Calculated properties

Y2Pt6Si in R-3m, (0001) surface, 11.5 Å film by mBEEF (remark: doubtful) → workfunction 5.08 eV
CaRhP in I41md, (100) surface, 8.2 Å film by DFT (PBEsol) → workfunction 3.33 eV